Simulation summary

Compound	Space group	System	Theory	Result
BaSrNi2Pb6	Amm2	-	DFT-PBEsol	N(E) within ~0.4 eV of EF 0.443 states/eV per atom; highest Gamma-point phonon wavenumber of the calculated cell 192.4 cm⁻¹
RuO2	Pa-3	point defect Pt_{Ru}, 1 in 8	DFT-HSE06	N(E) within ~0.4 eV of EF 0.249 states/eV per atom